Calculated properties

AuAl (P21/m), N_i, unit cell angle β = 92°
functional: RPBE
remark: not checked against measurements; a lower pair with a displaced host atom isn't counted
E_f − E_f,min for N sites, Au-rich limit bounded by zero native defect formation energy: 0.70 eV
E_f − E_f,min for N sites, Al-rich limit bounded by zero native defect formation energy: 1.56 eV
E_f − E_f,min for N sites at mid-range chemical potentials: 1.13 eV